Calculated properties

The point defect B_i in alpha-quartz SiO2 (charge +2, spin 1/2, about C1 symmetry, nucleus: O with 2 Si at 1.61 to 1.62 Å, 3.14 Å from the atom with the most spin) was studied in HSE06 (remark: this charge is never the stable one), where its principal component of A(¹⁷O) with the smallest absolute value equals -13.6 MHz, its ¹⁷O HFC principal value Aii (second largest in magnitude) equals -13.7 MHz, its ¹⁷O principal hyperfine coupling constant (largest in magnitude) equals -20.0 MHz and its A_iso^core(¹⁷O) equals 1.19 MHz. Within HSE06, the (H_i + H_i) complex in m-HfO2 (charge +1, spin 1/2, about C1 symmetry, nucleus: O with 4 Hf at 2.12 to 2.28 Å, 2.13 Å from the atom with the most spin) (remark: this charge is never the stable one) is found to have a principal component of A(¹⁷O) with the smallest absolute value of 4.19 MHz, a ¹⁷O HFC principal value Aii (second largest in magnitude) of 5.94 MHz, a ¹⁷O principal hyperfine coupling constant (largest in magnitude) of -15.7 MHz and an A_iso^core(¹⁷O) of 3.79 MHz.